Simulation summary

Calculations on an isolated Cu adatom at an Sb-alloyed A-type step edge on Cu(111) (Sb in alternate edge sites) with DFT-PBEsol (remark: the same calculation in r2SCAN+rVV10 missed its lab check on metal adatoms; the adatom is metastable, as it's lower once it enters or rearranges the surface; the added element's arrangement is assumed) yield an adsorption energy at the step foot, relative to the free atom (negative = bound) of -3.613 eV. With DFT-PBEsol, we obtain for one adsorbed Ir atom at a B-type step (triangular microfacet) of Ir(111) with an alternating Ir–Ge step edge (remark: the same calculation in r2SCAN+rVV10 missed its lab check on metal adatoms; the adatom is metastable, as it's lower once it enters or rearranges the surface; the added element's arrangement is assumed) an adsorption energy at the step foot, relative to the free atom (negative = bound) of -7.205 eV. Calculations on one adsorbed Rh atom at a B-type step (triangular microfacet) of Rh(111) with an alternating Rh–Cu step edge with RPBE (remark: the same calculation in r2SCAN+rVV10 missed its lab check on metal adatoms; the adatom is metastable, as it's lower once it enters or rearranges the surface; the added element's arrangement is assumed) yield an adsorption energy at the step foot, relative to the free atom (negative = bound) of -4.349 eV. Calculations on a single Ru adatom at an A step (with a square microfacet), with Bi in every third site of its edge, of Ru(0001) with r2SCAN+rVV10 (remark: this method missed its lab check on metal adatoms; the adatom is metastable, as it's lower once it enters or rearranges the surface; functionals disagree on its spin; the slab's magnetism may be an artefact; the added element's arrangement is assumed) yield an adsorption energy at the step foot, relative to the free atom (negative = bound) of -6.308 eV. Calculations on stepped Mo(110) with a single Mo adatom and a close-packed step having Ti at every second edge position with DFT-PBEsol (remark: the same calculation in r2SCAN+rVV10 missed its lab check on metal adatoms; the adatom is metastable, as it's lower once it enters or rearranges the surface; the added element's arrangement is assumed) yield an adsorption energy at the step foot, relative to the free atom (negative = bound) of -6.662 eV.